{"formula": "Cu5Sb", "sg": "C2/m", "case": "As replacing Sb (AsSb), on 1 of 6 sublattice sites", "xc": "DFT-HSE06", "density of states within about 0.4 eV of the Fermi level [states/eV per atom]": 0.204}
{"formula": "CuNi2W", "sg": "P4/mmm", "xc": "DFT (LDA)", "density of states within about 0.2 eV of the Fermi level [states/eV per atom]": 0.506, "mean Fermi velocity [10⁵ m/s]": 4.626, "shear modulus (Hill average) [GPa]": 105.0, "Young's modulus (Hill average) [GPa]": 278.1, "elastic constant C11 [GPa]": 418.4, "elastic constant C12 [GPa]": 165.4}
{"formula": "MoPd7", "sg": "I4/mmm", "case": "(100) surface, 3.9 Å film", "xc": "DFT-PBEsol", "surface energy [J/m2]": 2.00}
{"formula": "AsMgPSn", "sg": "I2_12_12_1", "case": "Bi replacing Sn (BiSn), on 1 of 8 sublattice sites", "xc": "DFT-r2SCAN", "substitution energy [eV]": 1.35}
{"formula": "PdPtSTe3", "case": "sheet", "xc": "DFT (LDA)", "remark": "doubtful", "work function [eV]": 4.50}
{"formula": "monoclinic Ba2BiO6Sb(010) slab", "case": "d_slab = 9.0 Å", "xc": "DFT (LDA)", "remark": "doubtful: it includes the strain energy of another functional's geometry", "surface energy [J/m2]": 1.26}
{"formula": "As3Ga8N2PSb2", "sg": "C2", "xc": "DFT-r2SCAN", "hole mass (harmonic mean over directions) [m_e]": 0.183, "energy of mixing from Ga4NAs2Sb and Ga4NP2Sb in the I-42m structure [meV/atom]": 1.162}
{"formula": "Ga4InP5", "sg": "R3m", "xc": "DFT-PBEsol", "hole mass (harmonic mean over directions) [m_e]": 0.251}